Calculated properties

crystal; case; functional; remark; result
amorphous form of InGaZnO₄; "Zn atom (bonded to 3 O; 3.16 Å from the defect) at an O vacancy holding one H (charge -1; as H on metal; the missing O was bonded to 3 In and 1 Zn; nearest metals Zn at 1.5 Å, Zn at 1.7 Å, Zn at 1.8 Å, Zn at 2.4 Å and Zn at 3.2 Å)"; LAK on r2SCAN geometries; "such values missed their lab check; a learned potential made the glass; metals trap two of the electrons, and in HSE06 such forms are almost never as stable as charge +1; includes a lasting rearrangement of the glass"; C_Q(⁶⁷Zn) 51.6 MHz
amorphous In-Ga-Zn-O (In:Ga:Zn = 1:1:4); "Zn atom (bonded to 4 O; 2.15 Å from the defect) at an O vacancy (charge +2; the missing O was bonded to 1 In, 1 Ga and 2 Zn; nearest metals Ga at 2.0 Å, Zn at 2.1 Å, Zn at 2.6 Å, In at 2.7 Å and Zn at 3.2 Å)"; DFT (r2SCAN); "such values missed their lab check; a learned potential made the glass; includes a lasting rearrangement of the glass"; "C_Q(⁶⁷Zn) 35.7 MHz; η (EFG) 0.55"
amorphous In-Ga-Zn-O (In:Ga:Zn = 1:3:6); Zn atom (bonded to 4 O at 1.89 to 2.07 Å), non-defective cell, melt-quench realization 2; r2SCAN with semicore states; "such values missed their lab check; a learned potential made the glass"; C_Q(⁶⁷Zn) 25.6 MHz
amorphous In-Ga-Zn-O (In:Ga:Zn = 3:1:1); Zn atom (bonded to 4 O at 1.91 to 2.02 Å), non-defective cell, melt-quench realization 2; r2SCAN with semicore states; "such values missed their lab check; a learned potential made the glass; the sign means little, as η is near 1"; C_Q(⁶⁷Zn) -14.6 MHz
amorphous In-Ga-Zn-O (In:Ga:Zn = 2:1:1); Zn atom (bonded to 4 O at 1.89 to 2.02 Å), non-defective cell, melt-quench realization 5; HSE06 on r2SCAN geometries; "such values missed their lab check; a learned potential made the glass"; C_Q(⁶⁷Zn) 17.7 MHz
amorphous indium-zinc oxide (1:1 In:Zn); "Zn atom (neighbours O at 1.91, 1.94, 2.03 and 2.03 Å; nearest metal Zn at 2.94 Å; 4.0 Å from the defect) at an O vacancy (charge +2; the missing O was bonded to 4 In; nearest metals In at 2.1 Å, In at 2.3 Å, In at 2.6 Å, In at 2.7 Å and Zn at 3.0 Å)"; DFT (r2SCAN); "such values missed their lab check; a learned potential made the glass; includes a lasting rearrangement of the glass"; "C_Q(⁶⁷Zn) 34.8 MHz; η (EFG) 0.21"
amorphous gallium-zinc oxide (1:5 Ga:Zn); "Zn atom (bonded to 3 O; 3.83 Å from the defect) at an O vacancy (charge 0; the missing O was bonded to 4 Zn; nearest metals Zn at 1.6 Å, Zn at 1.7 Å, Zn at 1.7 Å, Zn at 1.9 Å and Zn at 3.7 Å)"; LAK on r2SCAN geometries; "such values missed their lab check; a learned potential made the glass"; C_Q(⁶⁷Zn) 59.4 MHz
amorphous indium-zinc oxide (1:3 In:Zn); Zn atom (bonded to 5 O at 1.96 to 2.45 Å), non-defective cell, melt-quench realization 2; LAK on r2SCAN geometries; "such values missed their lab check; a learned potential made the glass"; C_Q(⁶⁷Zn) 17.9 MHz
amorphous In-Ga-Zn-O (In:Ga:Zn = 1:3:2); Zn atom (bonded to 4 O at 1.94 to 2.03 Å), non-defective cell, melt-quench realization 5; DFT (r2SCAN); "such values missed their lab check; a learned potential made the glass"; "C_Q(⁶⁷Zn) -13.9 MHz; η (EFG) 0.55"
amorphous In-Ga-Zn oxide (In:Ga:Zn = 2:3:1); "Zn atom (bonded to 4 O; 3.92 Å from the defect) at an O vacancy holding one H (charge -1; as H on metal; the missing O was bonded to 1 In, 2 Ga and 1 Zn; nearest metals Zn at 1.5 Å, Ga at 1.8 Å, Ga at 2.1 Å, Zn at 2.6 Å and In at 3.6 Å)"; HSE06 on r2SCAN geometries; "such values missed their lab check; a learned potential made the glass; metals trap two of the electrons, and in HSE06 such forms are almost never as stable as charge +1"; C_Q(⁶⁷Zn) 18.3 MHz
amorphous In-Ga-Zn-O (In:Ga:Zn = 1:1:2); "Zn atom (bonded to 4 O; 3.72 Å from the defect) at interstitial H (charge +1; as a hydroxyl; nearest metals Zn at 2.6 Å, In at 2.6 Å, In at 2.8 Å, Zn at 2.8 Å and Ga at 3.0 Å)"; HSE06 on r2SCAN geometries; "such values missed their lab check; a learned potential made the glass"; C_Q(⁶⁷Zn) 29.3 MHz
amorphous In-Ga-Zn oxide (In:Ga:Zn = 4:2:3); "Zn atom (bonded to 4 O; to 5 O without the defect; 2.26 Å from the defect) at an O vacancy holding one H (charge +1; as H on metal; the missing O was bonded to 3 In and 1 Zn; nearest metals In at 2.1 Å, In at 2.3 Å, Zn at 2.3 Å, In at 2.4 Å and Zn at 3.2 Å)"; DFT (r2SCAN); "such values missed their lab check; a learned potential made the glass"; "C_Q(⁶⁷Zn) -23.8 MHz; η (EFG) 0.36"